Calculated properties

Calculations on gaseous PbOF (name: fluorooxolead) with ωB97M-V//ωB97X-D3(BJ) yield an energy of the optimised anion relative to the vertically formed anion of -0.41 eV.

Calculations on NH₃ on the wurtzite ZnO (101̄0) surface, bare (associative (non-dissociative) adsorption at 0.75 nm⁻²) with RPA@PBEsol//r2SCAN+rVV10 yield an Ead (negative values indicate attraction to the surface) of -1.28 eV.